Calculated properties

## gas-phase dissociative electron attachment e⁻ + Ni(dmae)2 → Ni(dmae) + dmae⁻, dmae: 2-dimethylaminoethoxo
B2GP-PLYP-D3(BJ)//ωB97X-D3(BJ) results
remark: not checked against measurements; spin-contaminated; an electronic state is unsure
reaction threshold energy from thermochemistry at 0 K: 3.50 eV

## the gas-phase dissociative electron attachment e⁻ + BH2(NiPr2) → BH(NiPr2) + H⁻
PBE0-D3(BJ)//ωB97X-D3(BJ) results
remark: not checked against measurements
reaction threshold energy from thermochemistry at 0 K: 3.73 eV

## electron ionization of gaseous P(CF3)2 with neutral loss of P(CF3) to leave CF3⁺ and 2 free electrons
CCSD(T)//ωB97X-D3(BJ) results
remark: not checked against measurements
reaction threshold energy from thermochemistry at 0 K: 11.78 eV

## gas-phase dissociative ionization e⁻ + BMe2(OPh) → BMe2 + OPh⁺ + 2 e⁻
B2GP-PLYP-D3(BJ)//ωB97X-D3(BJ) results
remark: not checked against measurements
reaction threshold energy from thermochemistry at 0 K: 13.59 eV

## gas-phase dissociative electron attachment e⁻ + RuH(iPr-amd)(CO)2 → RuH(iPr-amd)(CO)⁻ + CO, iPr-amd: N,N'-diisopropylacetamidinato
r²SCAN-D4//ωB97X-D3(BJ) results
remark: not checked against measurements
reaction threshold energy from thermochemistry at 0 K: 1.05 eV

## gas-phase dissociative ionization e⁻ + W(CO)4(py) → W(CO)3(py) + CO⁺ + 2 e⁻, py: pyridine
B2GP-PLYP-D3(BJ)//ωB97X-D3(BJ) results
remark: not checked against measurements
reaction threshold energy from thermochemistry at 0 K: 15.94 eV

## gas-phase dissociative ionization e⁻ + InCpCl2 → InCpCl + Cl⁺ + 2 e⁻
CCSD(T)//ωB97X-D3(BJ) results
remark: not checked against measurements
reaction threshold energy from thermochemistry at 0 K: 16.55 eV

## gas-phase ion-pair formation e⁻ + TiCl3(dmae) → TiCl3⁻ + dmae⁺ (rearranged) + e⁻, dmae: 2-dimethylaminoethoxo
PBE0-D3(BJ)//ωB97X-D3(BJ) results
remark: not checked against measurements
reaction threshold energy from thermochemistry at 0 K: 7.04 eV